Within the RPA on the spins' coupling (on r2SCAN+U's orbitals), MgCo4(TeO3)4Cl2 [C2/c] (remark: too small to rank the orders) is found to have an energy of antiparallel relative to parallel spins in the random phase approximation of -4 meV per magnetic atom.
Co3Os [P-6m2] was studied in r2SCAN, where its magnetic moment per atom equals 0.00 μB/atom.